Computed values

| crystal | case | theory | remark | centroid of the O K-edge absorption (over 528 to 548 eV, with 1 eV broadening, calibrated to ZnO's measured peak, highest of 16 sites) [eV] | scatter (1σ) of the centroid of the O K-edge absorption (over 16 sites) [eV] | shift of the onset of the O K-edge absorption (relative to the same atom without the defect, mean over 16 sites) [eV] | shift of the onset of the O K-edge absorption (relative to the same atom without the defect, lowest of 16 sites) [eV] | shift of the onset of the O K-edge absorption (relative to the same atom without the defect, highest of 16 sites) [eV] | scatter (1σ) of the shift of the onset of the O K-edge absorption (over 16 sites) [eV] |
|---|---|---|---|---|---|---|---|---|---|
| reduced-density amorphous InGaZnO4 (ρ = 5.53 g cm⁻³) | O atom (of those within 4 Å) whose 1s level changes most at an O vacancy (charge +2) | r2SCAN with a full core hole | such values missed their lab check; a learned potential made the glass; some sites include a lasting rearrangement of the glass | 539.15 | 0.32 | -0.05 | -1.15 | 0.72 | 0.56 |